Calculated properties

formula	space group	functional	remark	formation energy [eV/atom]
Ge2Bi2O5	P-3m1	r2SCAN+rVV10	-	-0.80
Ge3S2Se2Te2	P3m1	LDA+SOC	doubtful: it includes the strain energy of another functional's geometry	-0.13
MoFe8	I4/mmm	r²SCAN	doubtful	0.07
In2Ga5AlP8	P3m1	HSE	doubtful: it includes the strain energy of another functional's geometry	-0.46